According to r²SCAN, LiBa2TcO6 (Fm-3m) has a shear modulus of 49 GPa and a Young's modulus of 126 GPa.
At the r2SCAN+U level, Na3Fe5O12 (I41/acd) shows a shear modulus of 45 GPa and a Young's modulus of 116 GPa.
According to r2SCAN+rVV10, As2Po2Te (R-3m) has a shear modulus of 23 GPa and a Young's modulus of 57 GPa.
At the r²SCAN level, BaAcGe3 (I-42d) shows a shear modulus of 27 GPa and a Young's modulus of 68 GPa.
At the r²SCAN level, Co2Pd6B (P-3m1) shows a shear modulus of 32 GPa and a Young's modulus of 91 GPa.
According to r²SCAN, Na9Ni7Al12O36 (C2/m) has a shear modulus of 57 GPa and a Young's modulus of 142 GPa.
At the r2SCAN+rVV10 level, ScHS (P-6m2) shows a shear modulus of 91 GPa and a Young's modulus of 216 GPa.
According to r2SCAN+rVV10, LaPdSb3 (Pbcm) has a shear modulus of 36 GPa and a Young's modulus of 94 GPa.
At the r²SCAN level, TiCrIr2 (I4/mmm) shows a shear modulus of 118 GPa and a Young's modulus of 305 GPa.
According to r²SCAN, ScFe2Ir4Zn (P4/mmm) has a shear modulus of 102 GPa and a Young's modulus of 265 GPa.
At the r²SCAN level, Ni8Sn (I4/mmm) shows a shear modulus of 84 GPa and a Young's modulus of 220 GPa.
At the r²SCAN level, Fe5Be19Al5B (R3m) shows a shear modulus of 154.6 GPa and a Young's modulus of 342 GPa.
According to r²SCAN, LiMnC (Pbcm) has a shear modulus of 57 GPa and a Young's modulus of 142 GPa.
At the r²SCAN level, MgBeSi (F-43m) shows a shear modulus of 60 GPa and a Young's modulus of 145 GPa.
According to r2SCAN+U, Fe2O(SO4)2·6H2O (P-1) has a shear modulus of 8 GPa and a Young's modulus of 21 GPa.
Measurements on CaF2 (Fm-3m) find a Young's modulus of 99 GPa (Kodak Irtran 3). Measurements on CaF2 (fluorite, Fm-3m) find a shear modulus of 42.5 GPa. At the r²SCAN level, CaF2 (P6/mmm) shows a shear modulus of 37 GPa and a Young's modulus of 94 GPa.
According to r2SCAN+U, MnFe6In4TiO18 (P2_12_12) has a shear modulus of 72 GPa and a Young's modulus of 191 GPa.
At the r²SCAN level, Sr8Ni4O15 (C2/m) shows a shear modulus of 67 GPa and a Young's modulus of 169 GPa.
At the r²SCAN level, YRhZn (Pnma) shows a shear modulus of 31 GPa and a Young's modulus of 86 GPa.
According to r²SCAN, Ba2ZnAs2 (Ibam) has a shear modulus of 22 GPa and a Young's modulus of 55 GPa.
At the r²SCAN level, NaRaP (P6_3/mmc) shows a shear modulus of 23 GPa and a Young's modulus of 57 GPa.
At the r²SCAN level, Ti2TaC3 (Pnma) shows a shear modulus of 220 GPa and a Young's modulus of 527 GPa.
At the r²SCAN level, CuBS2 (Pmc21) shows a shear modulus of 67.1 GPa and a Young's modulus of 170 GPa.
At the r²SCAN level, Cr3S4 (I4_1/amd) shows a shear modulus of 28 GPa and a Young's modulus of 75 GPa.